crystal & space group & case & theory & remark & result & expt. \\
\hline
CuAu-ordered Ga$_{0.5}$Al$_{0.5}$As & P$\bar{4}$m2 & temperature: 300 & Boltzmann equation in r²SCAN & - & mean lattice thermal conductivity in r2SCAN at 300 K 43.4 W/(m K); lattice thermal conductivity in its worst direction at 300 K by the Boltzmann equation in r2SCAN 38.94 W/(m K); ratio of the best direction's lattice thermal conductivity to the worst's at 300 K by the Boltzmann equation in r2SCAN 1.17; mean width of the phonons, as a share of their frequency, at 300 K by the Boltzmann equation in r2SCAN 0.33 %; share of the lattice thermal conductivity that is tunnelling between modes at 300 K by the Boltzmann equation in r2SCAN 0.06 % & Ga0.5Al0.5As (alloy, F-43m): thermal conductivity 11 W/(m K) (alloy) \\
orthorhombic PdZr$_{2}$Hf & Cmcm & - & r²SCAN, from the Fermi surface & - & mean plasma frequency 2.49 eV & - \\
AgScO2 & Pna21 & - & an optimally tuned hybrid (PBE-based) & - & tuned share of exact exchange at short range 39.5 %; spread of the Wannier function that it's tuned on 0.76 Å² & - \\
tetragonal Mo$_{3}$Sb$_{5}$Te$_{2}$ & I4/mmm & - & r²SCAN+rVV10 & - & volume 22 Å³/atom & - \\
orthorhombic boron sulfide & Imm2 & - & DFT (r2SCAN) & - & electronic permittivity by r2SCAN 6.61 & - \\
monoclinic silica & C2 & - & DFT (r2SCAN) & - & net magnetic moment 0.0 μB/atom & - \\
triclinic K$_{3}$GeBS$_{5}$ & P$\bar{1}$ & - & hybrid DFT (HSE06) & - & calculated least direct gap 3.71 eV & - \\
orthorhombic VTaO$_{5}$ & Pnma & - & r²SCAN+U+rVV10 & - & formation energy -2.7 eV/atom & - \\
SrCaHgSn & P4/nmm & - & hybrid DFT (HSE06) & without spin-orbit coupling & calculated band gap 0.4 eV & - \\
rhombohedral HfCa$_{2}$N$_{2}$ & R$\bar{3}$m & - & r²SCAN+rVV10 & - & contrast of the reflectance between polarisations at 1064 nm 51 points & - \\
(10$\bar{1}$1) rhombohedral Ti$_{3}$ON surface & R$\bar{3}$ & - & DFT (r2SCAN) & - & work function 2.9 eV & - \\
L12 AgCu$_{3}$ & Pm$\bar{3}$m & - & DFT (r2SCAN) & - & formation energy 0.1 eV/atom & - \\
orthorhombic ordered NbI$_{2.5}$Br$_{0.5}$ & Pmmn & - & r²SCAN+rVV10 & - & shear modulus 10 GPa; Young's modulus 25 GPa & - \\
hexagonal Ti$_{2}$SiC & P6$_{3}$/mmc & - & DFT (r2SCAN) & - & formation energy -0.9 eV/atom & - \\
tetragonal GaAuTe$_{2}$ & I$\bar{4}$2d & - & hybrid DFT (HSE06) & without spin-orbit coupling & calculated band gap 0.2 eV & - \\
monoclinic NaK$_{2}$SbSeS$_{3}$ & P2$_{1}$ & - & DD-r²SCANH with spin-orbit coupling & - & calculated band gap 3.7 eV & - \\
K6Ta3Nb3O12(BO3)4 & Pm & (011) surface & DFT (r2SCAN) & - & surface energy 1.0 J/m2 & - \\
rhombohedral TiGeCl$_{6}$ & R3 & - & DD-RSH-CAM with spin-orbit coupling & - & calculated band gap 3.4 eV & - \\
rhombohedral Re$_{3}$Mo$_{3}$InTe$_{8}$ & R3 & - & r²SCAN+rVV10 & - & bulk modulus 53 GPa & - \\
hexagonal GeSiBr & P6$_{3}$/mmc & - & rev-vdW-DF2 & - & calculated band gap 0.7 eV & - \\
monoclinic TaAgCs$_{2}$Te$_{4}$ & C2 & - & r²SCAN+rVV10 & - & net magnetic moment 0.0 μB/atom & - \\
trigonal Bi$_{2}$LaTe$_{4}$I & P3m1 & - & optB86b-vdW & - & net magnetic moment 0.0 μB/atom & - \\
Cu2ZnGe & Fm-3m & - & DFT (r2SCAN) & - & net magnetic moment 0.0 μB/atom & - \\
cubic Zn$_{2}$NiTi & F$\bar{4}$3m & - & DFT (r2SCAN) & - & density 7.51 g/cm³; energy above competing phases 22 meV/atom; cohesive energy 3.38 eV/atom; states at Fermi level 0.42 per eV per atom & - \\
(101) monoclinic strontium gallate surface & P2$_{1}$/m & - & DFT (r2SCAN) & - & surface energy 0.9 J/m2 & - \\
Rb4SnO4 & P21/c & (100) surface, another cut & DFT (r2SCAN) & - & surface energy 0.3 J/m2 & - \\
cubic Pd$_{2}$Li$_{6}$H$_{7}$ & Fm$\bar{3}$m & - & DFT-PBEsol & - & shear modulus 32 GPa; Young's modulus 82 GPa & - \\
(11$\bar{2}$3) rhombohedral MoAl$_{6}$O$_{12}$ surface & R$\bar{3}$ & - & DFT (r2SCAN) & - & surface energy 1.8 J/m2 & - \\
(210) tetragonal Rh$_{2}$B surface & P4$_{2}$/mnm & - & DFT (r2SCAN) & perhaps lowered by a distortion & surface energy 1.9 J/m2 & - \\
(001) monoclinic Al$_{2}$Zn$_{2}$Y$_{3}$Ge$_{4}$As surface & P2/m & - & DFT (r2SCAN) & - & surface energy 0.8 J/m2 & - \\
cubic Ir$_{7}$Y$_{4}$Ge$_{6}$ & Im$\bar{3}$m & - & Meep, on r²SCAN & - & contrast of the mask's dense lines 95.1 %; mask's difference in best focus between two pitches 6.2 nm & - \\
rhombohedral AlNaSi$_{3}$As$_{2}$ & R3m & - & DFT (r2SCAN) & - & formation energy -0.3 eV/atom & - \\